First-principles data

Crystal & Symmetry & System & Theory & Remark & Result \\
\hline
wurtzite GaN & P63mc & As on Ga's site, charge 0, atom: As with 3 N at 1.93 Å, part of the defect & r²SCAN ΔSCF & such values missed their lab check & As 3d BE shift referenced to the arsenic-on-gallium defect with charge +2 -2.29 eV; initial-state term of ΔEB(As 3d) (reference: As on the Ga site, defect charge +2) -2.52 eV; final-state component of the As 3d CLS (vs. As_Ga with q = +2) 0.23 eV \\
otherwise clean Ge(001)-2×1 & - & reaction Cl* + H* → HCl(g) (recombinative desorption) at neighbouring atoms of two dimers in one row (Ge-Cl and Ge-H), 2.56 nm² cell & r²SCAN+rVV10 & - & zero-point correction to the activation barrier -0.07 eV; ΔE_ZPE of the reaction, with the products at infinite separation -0.06 eV \\